1. reaction 5 Ti(N(CH3)2)2Cl2(g) + 13 SiH3CH3(g) → Ti5Si3(s) + 10 CH3NCH2(g) + 10 SiH3Cl(g) + 3 H2(g) + 13 CH4(g): r²SCAN+rVV10//rev-vdW-DF2 (remark: this method missed its lab check, putting depositions too far uphill) E_elec(products) − E_elec(reactants) 14.89 eV, ΔG_rxn (200 °C, each gas at 1 bar) 3.05 eV, ΔG_rxn (300 °C, each gas at 1 bar) 0.83 eV, ΔG_rxn (400 °C, each gas at 1 bar) -1.38 eV